We ran a collision-limit estimate on ωB97M(2)//PBE0-D3(BJ) on the gas-phase reaction AlMeCl2 → AlCl2 + Me (remark: not checked against measurements) and found that its log10 of an upper bound on the high-pressure rate constant in s⁻¹ (200 °C) is -21.5, its log10 of an upper bound on the high-pressure rate constant in s⁻¹ (300 °C) is -14.7 and its log10 of an upper bound on the high-pressure rate constant in s⁻¹ (400 °C) is -9.9.